[r2SCAN+U] SrMo3O14P2 in P21/m: nearest-neighbour bond length d(P–O) = 1.51 angstrom, nearest-neighbour bond length d(Mo–O) = 1.68 angstrom, nearest-neighbour bond length d(Sr–O) = 2.53 angstrom
[r2SCAN meta-GGA] HgLiPO4 in P-421m: nearest-neighbour bond length d(P–O) = 1.54 angstrom, nearest-neighbour bond length d(Li–O) = 1.97 angstrom, nearest-neighbour bond length d(Hg–O) = 2.07 angstrom
[r2SCAN+U+rVV10] scacchite (MnCl2) in R-3m: nearest-neighbour bond length d(Mn–Cl) = 2.54 angstrom
[r2SCAN+rVV10] NaSnN in P63mc: nearest-neighbour bond length d(Sn–N) = 2.19 angstrom, nearest-neighbour bond length d(Na–N) = 2.48 angstrom
[r2SCAN+U] TiMnLa2O6 in P21/c: nearest-neighbour bond length d(Ti–O) = 1.96 angstrom, nearest-neighbour bond length d(Mn–O) = 2.15 angstrom, nearest-neighbour bond length d(La–O) = 2.39 angstrom
[r2SCAN+rVV10] AuLaS2 in Pnnm: nearest-neighbour bond length d(Au–S) = 2.32 angstrom, nearest-neighbour bond length d(La–S) = 2.91 angstrom
[r2SCAN meta-GGA] V3BiO9 in C2221: nearest-neighbour bond length d(V–O) = 1.63 angstrom, nearest-neighbour bond length d(Bi–O) = 2.24 angstrom
[r2SCAN+rVV10] Sn3As4 in P-43m: nearest-neighbour bond length d(Sn–As) = 2.64 angstrom
[r2SCAN meta-GGA] kukharenkoite-(La) (Ba2LaC3O9F): nearest-neighbour bond length d(C–O) = 1.27 angstrom, nearest-neighbour bond length d(La–F) = 2.43 angstrom, nearest-neighbour bond length d(Ba–O) = 2.68 angstrom, nearest-neighbour bond length d(Ba–F) = 2.72 angstrom
[r2SCAN+U] BaCo(CO3)2 in P-1: nearest-neighbour bond length d(C–O) = 1.28 angstrom, nearest-neighbour bond length d(Co–O) = 2.08 angstrom, nearest-neighbour bond length d(Ba–O) = 2.76 angstrom
[r2SCAN meta-GGA] PdNi2Sb6 in P-31m: nearest-neighbour bond length d(Ni–Sb) = 2.53 angstrom, nearest-neighbour bond length d(Pd–Sb) = 2.71 angstrom
[r2SCAN meta-GGA] MgSnN2 (magnesium tin nitride) in I-42d: nearest-neighbour bond length d(Sn–N) = 2.07 angstrom, nearest-neighbour bond length d(Mg–N) = 2.10 angstrom
[r2SCAN+rVV10] W3VSe8 in P-6m2: nearest-neighbour bond length d(V–Se) = 2.48 angstrom, nearest-neighbour bond length d(W–Se) = 2.53 angstrom
[r2SCAN meta-GGA] AlGaAg2O4 in P-3m1: nearest-neighbour bond length d(Al–O) = 1.94 angstrom, nearest-neighbour bond length d(Ga–O) = 1.98 angstrom, nearest-neighbour bond length d(Ag–O) = 2.10 angstrom
[r2SCAN meta-GGA] TlSc(SO4)2 in P-3m1: nearest-neighbour bond length d(S–O) = 1.45 angstrom, nearest-neighbour bond length d(Sc–O) = 2.07 angstrom, nearest-neighbour bond length d(Tl–O) = 3.13 angstrom
[r2SCAN+U] FeYBa2O5 in P21/c: nearest-neighbour bond length d(Fe–O) = 1.88 angstrom, nearest-neighbour bond length d(Y–O) = 2.18 angstrom, nearest-neighbour bond length d(Ba–O) = 2.63 angstrom
[r2SCAN meta-GGA] CdIn2S4 in Fd-3m: nearest-neighbour bond length d(Cd–S) = 2.54 angstrom, nearest-neighbour bond length d(In–S) = 2.63 angstrom
[r2SCAN meta-GGA] full-Heusler PbPd2Y: nearest-neighbour bond length d(Pd–Pb) = 2.96 angstrom, nearest-neighbour bond length d(Y–Pd) = 2.96 angstrom
[r2SCAN+rVV10] YBr3 in R-3: nearest-neighbour bond length d(Y–Br) = 2.79 angstrom
[r2SCAN+rVV10] rhombohedral SbI3 in R-3: nearest-neighbour bond length d(Sb–I) = 3.00 angstrom
[r2SCAN meta-GGA] laurionite-type lead hydroxide iodide: nearest-neighbour bond length d(O–H) = 0.97 angstrom, nearest-neighbour bond length d(Pb–O) = 2.38 angstrom, nearest-neighbour bond length d(H–I) = 3.06 angstrom
[r2SCAN meta-GGA] ZnMg5N4 in Pmmn: nearest-neighbour bond length d(Zn–N) = 2.04 angstrom, nearest-neighbour bond length d(Mg–N) = 2.05 angstrom
[r2SCAN+rVV10] InRb3OS2 in C2/m: nearest-neighbour bond length d(In–O) = 2.12 angstrom, nearest-neighbour bond length d(In–S) = 2.44 angstrom, nearest-neighbour bond length d(Rb–O) = 2.89 angstrom, nearest-neighbour bond length d(Rb–S) = 3.19 angstrom
[r2SCAN meta-GGA] Pb4Zr3TiO12 in P1: nearest-neighbour bond length d(Ti–O) = 1.87 angstrom, nearest-neighbour bond length d(Zr–O) = 2.01 angstrom, nearest-neighbour bond length d(Pb–O) = 2.42 angstrom